Simulation summary

orthorhombic CoSi2Y [Cmcm] by r2SCAN + Boltzmann transport (remark: this method missed its lab check) => phonon-limited electrical resistivity along a at 373 K 26.8 μΩ-cm, ρph along the b axis at 373 K 94.1 μΩ-cm, electron-phonon resistivity at 373 K along [001] 20.4 μΩ-cm, direction-averaged phonon-limited resistivity at 373 K 30.9 μΩ-cm
orthorhombic Ir3Li [Imm2] by r2SCAN with spin–orbit coupling + Boltzmann transport (remark: the same calculation in r2SCAN missed its lab check) => phonon-limited electrical resistivity along a at 373 K 13.9 μΩ-cm, ρph along the b axis at 373 K 37.1 μΩ-cm, electron-phonon resistivity at 373 K along [001] 28.7 μΩ-cm, direction-averaged phonon-limited resistivity at 373 K 22.5 μΩ-cm